B2 ruthenium aluminide (space group Pm-3m) (relaxed using the r2SCAN functional) was studied in LAK, where its areal ballistic conductance for transport normal to the (001) plane equals 1.26 ×10¹⁵ S/m², its areal ballistic conductance for transport normal to the (110) plane equals 1.36 ×10¹⁵ S/m² and its areal ballistic conductance for transport normal to the (111) plane equals 1.39 ×10¹⁵ S/m².

L12 NbRu3 (space group Pm-3m) (relaxed using the r2SCAN functional) was studied in DFT (PBEsol), where its areal ballistic conductance for transport normal to the (001) plane equals 1.53 ×10¹⁵ S/m², its areal ballistic conductance for transport normal to the (110) plane equals 1.53 ×10¹⁵ S/m² and its areal ballistic conductance for transport normal to the (111) plane equals 1.56 ×10¹⁵ S/m².

Os2Sc (space group P63/mmc) was studied in r2SCAN+SOC (remark: not checked against measurements), where its areal ballistic conductance for transport normal to the (0001) plane equals 0.808 ×10¹⁵ S/m², its areal ballistic conductance for transport normal to the (10-10) plane equals 0.417 ×10¹⁵ S/m², its areal ballistic conductance for transport normal to the (11-20) plane equals 0.423 ×10¹⁵ S/m², its areal ballistic conductance for transport normal to the (10-11) plane equals 0.588 ×10¹⁵ S/m² and its ⟨G/A⟩ in the ballistic limit, averaged over all plane normals equals 0.609 ×10¹⁵ S/m².

Within HSE06 hybrid DFT, ScSn2 (space group I41/amd) (relaxed using the r2SCAN functional) is found to have an areal ballistic conductance for transport normal to the (001) plane of 0.290 ×10¹⁵ S/m², an areal ballistic conductance for transport normal to the (100) plane of 0.534 ×10¹⁵ S/m², an areal ballistic conductance for transport normal to the (110) plane of 0.512 ×10¹⁵ S/m², an areal ballistic conductance for transport normal to the (101) plane of 0.531 ×10¹⁵ S/m² and an areal ballistic conductance for transport normal to the (111) plane of 0.511 ×10¹⁵ S/m².

Within DFT (PBEsol), AlB2Ir5Mg2 (space group P4/mbm) (relaxed using the r2SCAN functional) is found to have an areal ballistic conductance for transport normal to the (001) plane of 0.648 ×10¹⁵ S/m², an areal ballistic conductance for transport normal to the (100) plane of 0.383 ×10¹⁵ S/m², an areal ballistic conductance for transport normal to the (110) plane of 0.363 ×10¹⁵ S/m², an areal ballistic conductance for transport normal to the (101) plane of 0.630 ×10¹⁵ S/m² and an areal ballistic conductance for transport normal to the (111) plane of 0.620 ×10¹⁵ S/m².

Pb5Rh4 (space group Fmmm) (r²SCAN geometry, a < b < c setting) was studied in LAK, where its areal ballistic conductance for transport normal to the (111) plane equals 0.248 ×10¹⁵ S/m².

Within r2SCAN+SOC, Al3CuLa (space group I4mm) (relaxed using the r2SCAN functional) is found to have an areal ballistic conductance for transport normal to the (001) plane of 0.329 ×10¹⁵ S/m², an areal ballistic conductance for transport normal to the (100) plane of 0.398 ×10¹⁵ S/m², an areal ballistic conductance for transport normal to the (110) plane of 0.368 ×10¹⁵ S/m², an areal ballistic conductance for transport normal to the (101) plane of 0.397 ×10¹⁵ S/m² and an areal ballistic conductance for transport normal to the (111) plane of 0.371 ×10¹⁵ S/m².

Within LAK, ordered PtCd0.5Zn0.5 (space group P4/mmm) (relaxed using the r2SCAN functional) is found to have an areal ballistic conductance for transport normal to the (001) plane of 0.726 ×10¹⁵ S/m², an areal ballistic conductance for transport normal to the (100) plane of 0.651 ×10¹⁵ S/m², an areal ballistic conductance for transport normal to the (110) plane of 0.593 ×10¹⁵ S/m², an areal ballistic conductance for transport normal to the (101) plane of 0.636 ×10¹⁵ S/m² and an areal ballistic conductance for transport normal to the (111) plane of 0.612 ×10¹⁵ S/m².

CrB-type GeY (DFT-r2SCAN optimised structure, c_0 < a_0 < b_0) was studied in HSE06 hybrid DFT, where its areal ballistic conductance for transport normal to the (001) plane equals 0.680 ×10¹⁵ S/m², its areal ballistic conductance for transport normal to the (100) plane equals 0.169 ×10¹⁵ S/m², its areal ballistic conductance for transport normal to the (010) plane equals 0.269 ×10¹⁵ S/m², its areal ballistic conductance for transport normal to the (110) plane equals 0.193 ×10¹⁵ S/m², its areal ballistic conductance for transport normal to the (101) plane equals 0.510 ×10¹⁵ S/m² and its areal ballistic conductance for transport normal to the (011) plane equals 0.641 ×10¹⁵ S/m².

Al2CaZn2 (space group I4/mmm) was studied in r2SCAN meta-GGA (remark: not checked against measurements), where its areal ballistic conductance for transport normal to the (001) plane equals 0.571 ×10¹⁵ S/m², its areal ballistic conductance for transport normal to the (100) plane equals 0.633 ×10¹⁵ S/m², its areal ballistic conductance for transport normal to the (110) plane equals 0.635 ×10¹⁵ S/m², its areal ballistic conductance for transport normal to the (101) plane equals 0.657 ×10¹⁵ S/m², its areal ballistic conductance for transport normal to the (111) plane equals 0.643 ×10¹⁵ S/m² and its ⟨G/A⟩ in the ballistic limit, averaged over all plane normals equals 0.638 ×10¹⁵ S/m².

GeNiPt2 (space group Fmmm) (r²SCAN geometry, a < b < c setting) was studied in LAK, where its areal ballistic conductance for transport normal to the (001) plane equals 0.162 ×10¹⁵ S/m², its areal ballistic conductance for transport normal to the (100) plane equals 0.154 ×10¹⁵ S/m², its areal ballistic conductance for transport normal to the (010) plane equals 0.181 ×10¹⁵ S/m², its areal ballistic conductance for transport normal to the (110) plane equals 0.180 ×10¹⁵ S/m², its areal ballistic conductance for transport normal to the (101) plane equals 0.167 ×10¹⁵ S/m² and its areal ballistic conductance for transport normal to the (011) plane equals 0.179 ×10¹⁵ S/m².

gallium (space group Cmcm) (r²SCAN geometry, a < c < b setting) was studied in r2SCAN meta-GGA (remark: the lattice has imaginary phonons at 295 K in one or more functionals), where its areal ballistic conductance for transport normal to the (111) plane equals 1.08 ×10¹⁵ S/m².

Pt2Ga (space group Pmma) (r2SCAN structure, axes b < c < a) was studied in r2SCAN+SOC, where its areal ballistic conductance for transport normal to the (001) plane equals 0.0896 ×10¹⁵ S/m², its areal ballistic conductance for transport normal to the (100) plane equals 0.105 ×10¹⁵ S/m², its areal ballistic conductance for transport normal to the (010) plane equals 0.135 ×10¹⁵ S/m², its areal ballistic conductance for transport normal to the (110) plane equals 0.135 ×10¹⁵ S/m², its areal ballistic conductance for transport normal to the (101) plane equals 0.0957 ×10¹⁵ S/m² and its areal ballistic conductance for transport normal to the (011) plane equals 0.128 ×10¹⁵ S/m².

As2KRh2 (space group I4/mmm) (relaxed using the r2SCAN functional) was studied in HSE06 hybrid DFT, where its areal ballistic conductance for transport normal to the (001) plane equals 0.108 ×10¹⁵ S/m², its areal ballistic conductance for transport normal to the (100) plane equals 0.353 ×10¹⁵ S/m², its areal ballistic conductance for transport normal to the (110) plane equals 0.332 ×10¹⁵ S/m², its areal ballistic conductance for transport normal to the (101) plane equals 0.340 ×10¹⁵ S/m² and its areal ballistic conductance for transport normal to the (111) plane equals 0.327 ×10¹⁵ S/m².

Within r2SCAN+SOC, SrMgPt (space group Pnma) (r2SCAN structure, axes b < a < c) is found to have an areal ballistic conductance for transport normal to the (111) plane of 0.306 ×10¹⁵ S/m².

Within LAK, InNi2Ti2 (space group P42/mnm) (relaxed using the r2SCAN functional) is found to have an areal ballistic conductance for transport normal to the (001) plane of 0.674 ×10¹⁵ S/m², an areal ballistic conductance for transport normal to the (100) plane of 0.320 ×10¹⁵ S/m², an areal ballistic conductance for transport normal to the (110) plane of 0.295 ×10¹⁵ S/m², an areal ballistic conductance for transport normal to the (101) plane of 0.564 ×10¹⁵ S/m² and an areal ballistic conductance for transport normal to the (111) plane of 0.504 ×10¹⁵ S/m².

Within HSE06 hybrid DFT, InLuPd (space group P-62m) (relaxed using the r2SCAN functional) is found to have an areal ballistic conductance for transport normal to the (0001) plane of 0.619 ×10¹⁵ S/m², an areal ballistic conductance for transport normal to the (10-10) plane of 0.334 ×10¹⁵ S/m², an areal ballistic conductance for transport normal to the (11-20) plane of 0.343 ×10¹⁵ S/m² and an areal ballistic conductance for transport normal to the (10-11) plane of 0.603 ×10¹⁵ S/m².

Within HSE06 hybrid DFT, Pt2Al (space group Pnma) (r2SCAN structure, axes b < a < c) is found to have an areal ballistic conductance for transport normal to the (001) plane of 0.521 ×10¹⁵ S/m², an areal ballistic conductance for transport normal to the (100) plane of 0.344 ×10¹⁵ S/m², an areal ballistic conductance for transport normal to the (010) plane of 0.480 ×10¹⁵ S/m², an areal ballistic conductance for transport normal to the (110) plane of 0.439 ×10¹⁵ S/m², an areal ballistic conductance for transport normal to the (101) plane of 0.410 ×10¹⁵ S/m² and an areal ballistic conductance for transport normal to the (011) plane of 0.504 ×10¹⁵ S/m².

Within HSE06 hybrid DFT, Cu4NaS4 (space group P-3m1) (relaxed using the r2SCAN functional) is found to have an areal ballistic conductance for transport normal to the (0001) plane of 0.0239 ×10¹⁵ S/m², an areal ballistic conductance for transport normal to the (10-10) plane of 0.339 ×10¹⁵ S/m², an areal ballistic conductance for transport normal to the (11-20) plane of 0.340 ×10¹⁵ S/m² and an areal ballistic conductance for transport normal to the (10-11) plane of 0.328 ×10¹⁵ S/m².

Within DFT (PBEsol), Ge6Rh7Sc4 (space group Im-3m) (relaxed using the r2SCAN functional) is found to have an areal ballistic conductance for transport normal to the (001) plane of 0.356 ×10¹⁵ S/m², an areal ballistic conductance for transport normal to the (110) plane of 0.375 ×10¹⁵ S/m² and an areal ballistic conductance for transport normal to the (111) plane of 0.377 ×10¹⁵ S/m².

Within r2SCAN+SOC, Al3La5Ni2 (space group Cmcm) (relaxed using the r2SCAN functional, b the shortest axis and a the longest) is found to have an areal ballistic conductance for transport normal to the (111) plane of 0.247 ×10¹⁵ S/m².

Within HSE06 hybrid DFT, rock-salt tin arsenide (space group Fm-3m) (relaxed using the r2SCAN functional) is found to have an areal ballistic conductance for transport normal to the (001) plane of 0.692 ×10¹⁵ S/m², an areal ballistic conductance for transport normal to the (110) plane of 0.794 ×10¹⁵ S/m² and an areal ballistic conductance for transport normal to the (111) plane of 0.839 ×10¹⁵ S/m².

Within DFT (PBEsol), FeB-type titanium monosilicide (remark: not checked against measurements) is found to have an areal ballistic conductance for transport normal to the (001) plane of 0.244 ×10¹⁵ S/m², an areal ballistic conductance for transport normal to the (100) plane of 0.246 ×10¹⁵ S/m², an areal ballistic conductance for transport normal to the (010) plane of 0.258 ×10¹⁵ S/m², an areal ballistic conductance for transport normal to the (110) plane of 0.253 ×10¹⁵ S/m², an areal ballistic conductance for transport normal to the (101) plane of 0.251 ×10¹⁵ S/m² and an areal ballistic conductance for transport normal to the (011) plane of 0.257 ×10¹⁵ S/m².

Pd2Si3Y3 (space group Cmcm) (r²SCAN geometry, a < b < c setting) was studied in LAK, where its areal ballistic conductance for transport normal to the (001) plane equals 0.130 ×10¹⁵ S/m², its areal ballistic conductance for transport normal to the (100) plane equals 0.271 ×10¹⁵ S/m², its areal ballistic conductance for transport normal to the (010) plane equals 0.275 ×10¹⁵ S/m², its areal ballistic conductance for transport normal to the (110) plane equals 0.266 ×10¹⁵ S/m², its areal ballistic conductance for transport normal to the (101) plane equals 0.263 ×10¹⁵ S/m² and its areal ballistic conductance for transport normal to the (011) plane equals 0.229 ×10¹⁵ S/m².